First-principles data

Q: What does PET-MAD, anharmonic (SCPH), on a structure that the potential relaxed and DFT didn't give for Th2SnPo in R-3m, #166 (temperature: 300)?
A: The lowest static phonon frequency in the supercell at 300 K (SCPH, machine-learned potential) is 20 cm-1, the static ω of the softest cell-doubling phonon (T = 300 K, SCPH, ML potential) is 26 cm-1, the SCPH anharmonicity parameter σ at T = 300 K with quantum nuclear motion, using a machine-learning interatomic potential is 0.26, the SCPH phonon free energy at 300 K using a machine learning interatomic potential is -70.0 meV atom⁻¹ and the temperature above which the structure is dynamically stable by SCPH with a machine-learning interatomic potential is 0.0 K.

Q: What does PET-MAD, anharmonic (SCPH), on a structure that the potential relaxed and DFT didn't give for Rh3H8 in Pm-3m (temperature: 300)?
A: The lowest static phonon frequency in the supercell at 300 K (SCPH, machine-learned potential) is 76 cm-1, the static ω of the softest cell-doubling phonon (T = 300 K, SCPH, ML potential) is 76 cm-1, the SCPH anharmonicity parameter σ at T = 300 K with quantum nuclear motion, using a machine-learning interatomic potential is 0.53, the SCPH phonon free energy at 300 K using a machine learning interatomic potential is 121.6 meV atom⁻¹, the temperature above which the structure is dynamically stable by SCPH with a machine-learning interatomic potential is 0.0 K and the MLIP-based SCPH anharmonicity σ at T = 300 K excluding zero-point fluctuations is 0.35.

Q: What does PET-MAD, anharmonic (SCPH), on a structure that the potential relaxed and DFT didn't give for RbBeSb in P63/mmc, #194 (temperature: 300)?
A: The lowest static phonon frequency in the supercell at 300 K (SCPH, machine-learned potential) is 25 cm-1, the static ω of the softest cell-doubling phonon (T = 300 K, SCPH, ML potential) is 25 cm-1, the degree of anharmonicity σ at 300 K from SCPH with a machine-learning potential is 0.22, the SCPH phonon free energy at 300 K using a machine learning interatomic potential is -28.0 meV atom⁻¹ and the temperature above which the structure is dynamically stable by SCPH with a machine-learning interatomic potential is 0.0 K.

Task: estimate the PET-OMAD, anharmonic (SCPH) (on a structure that the potential relaxed and DFT didn't) result for CsCd4P3 in P4/mmm (temperature: 300).
Answer: lowest static phonon frequency in the supercell at 300 K (SCPH, machine-learned potential) 16 cm-1, static ω of the softest cell-doubling phonon (T = 300 K, SCPH, ML potential) 16 cm-1, static-limit frequency of the softest q = 0 optical phonon (if polar) at 300 K from SCPH with a machine-learned force field 38 cm-1, degree of anharmonicity σ at 300 K from SCPH with a machine-learning potential 0.36, SCPH phonon free energy at 300 K using a machine learning interatomic potential -52.6 meV atom⁻¹ and temperature above which the structure is dynamically stable by SCPH with a machine-learning interatomic potential 0.0 K

Q: What does PET-OMAD, anharmonic (SCPH) (on a structure that the potential relaxed and DFT didn't) give for CaYIr4 in F-43m, #216 (temperature: 300)?
A: The lowest static phonon frequency in the supercell at 300 K (SCPH, machine-learned potential) is 50 cm-1, the static ω of the softest cell-doubling phonon (T = 300 K, SCPH, ML potential) is 61 cm-1, the degree of anharmonicity σ at 300 K from SCPH with a machine-learning potential is 0.23, the SCPH phonon free energy at 300 K using a machine learning interatomic potential is -40.5 meV atom⁻¹ and the temperature above which the structure is dynamically stable by SCPH with a machine-learning interatomic potential is 0.0 K.

Task: estimate the PET-OMAD, anharmonic (SCPH) (on a structure that the potential relaxed and DFT didn't) result for Na2AuBi in Cmcm (temperature: 300).
Answer: lowest static phonon frequency in the supercell at 300 K (SCPH, machine-learned potential) 14 cm-1, static ω of the softest cell-doubling phonon (T = 300 K, SCPH, ML potential) 22 cm-1, static-limit frequency of the softest q = 0 optical phonon (if polar) at 300 K from SCPH with a machine-learned force field 40 cm-1, degree of anharmonicity σ at 300 K from SCPH with a machine-learning potential 0.32, SCPH phonon free energy at 300 K using a machine learning interatomic potential -68.4 meV atom⁻¹ and temperature above which the structure is dynamically stable by SCPH with a machine-learning interatomic potential 0.0 K

Q: What does PET-OMAD, anharmonic (SCPH), on a structure that the potential relaxed and DFT didn't give for Ti2TaO in R-3m (temperature: 300)?
A: The lowest static phonon frequency in the supercell at 300 K (SCPH, machine-learned potential) is 42 cm-1, the static ω of the softest cell-doubling phonon (T = 300 K, SCPH, ML potential) is 42 cm-1, the degree of anharmonicity σ at 300 K from SCPH with a machine-learning potential is 0.19, the SCPH phonon free energy at 300 K using a machine learning interatomic potential is 10.9 meV atom⁻¹ and the temperature above which the structure is dynamically stable by SCPH with a machine-learning interatomic potential is 0.0 K.

Task: estimate the PET-OMAD, anharmonic (SCPH) (on a structure that the potential relaxed and DFT didn't) result for BaPb2Sn2Te5 in C2/m, #12 (temperature: 300).
Answer: lowest static phonon frequency in the supercell at 300 K (SCPH, machine-learned potential) 15 cm-1, static ω of the softest cell-doubling phonon (T = 300 K, SCPH, ML potential) 20 cm-1, static-limit frequency of the softest q = 0 optical phonon (if polar) at 300 K from SCPH with a machine-learned force field 24 cm-1, degree of anharmonicity σ at 300 K from SCPH with a machine-learning potential 0.36, SCPH phonon free energy at 300 K using a machine learning interatomic potential -88.1 meV atom⁻¹ and temperature above which the structure is dynamically stable by SCPH with a machine-learning interatomic potential 50 K